We ran HISS on a film with its surfaces parallel to the (11$\bar{2}$0) planes of TaWC$_{2}$ (tantalum tungsten carbide) (approx. thickness 7 Å, Nb instead of the outermost Ta) and found that its density of states within about 0.2 eV of the Fermi level is 0.382 states/eV per atom.
When neutral antisite vanadium on the Co sublattice in CoVS$_{3}$ (cobalt vanadium sulfide) (P2$_{1}$/m) (30 atoms per supercell, pure elements as reference) is calculated with PET-OMat-S (machine-learned potential) (remark: doubtful: it includes the strain energy of another functional's geometry), the defect formation energy is -0.77 eV.
When InAl2Ga2BP6 (Cm) is calculated with r²SCAN, the hole mass (harmonic mean over directions) is 0.284 m_e and the energy of mixing from InGa4BP6 and InAl4BP6 in the Cm structure is -0.124 meV/atom.
We ran DD-r²SCANH on Sn6SiO8 (F-43m) and found that its theoretical widest gap near the Fermi level is 2.887 eV and its theoretical gap between filled and empty levels is 2.887 eV.
When an In dopant on a Zn site (In$_{\mathrm{Zn}}$) in intermetallic Ba$_{2}$ZnBi$_{2}$ (C2/c) (1/6 substitution) is calculated with LDA, the theoretical gap between filled and empty levels is 0.000 eV.
We ran PBEsol on the intermetallic Ti$_{3}$Au$_{4}$Al(100) surface (I4/mmm) (t$_{film}$ = 11.0 Å) and found that its surface energy is 1.56 J/m².
When 2H-AlAuO$_{2}$ (P6$_{3}$/mmc) is calculated with r²SCAN, the volume is 11.1 Å³ per atom.
When FrKI$_{2}$ (francium potassium iodide) (R$\bar{3}$m) is calculated with mBEEF (remark: doubtful: it includes the strain energy of another functional's geometry), the energy of formation is -1.79 eV per atom.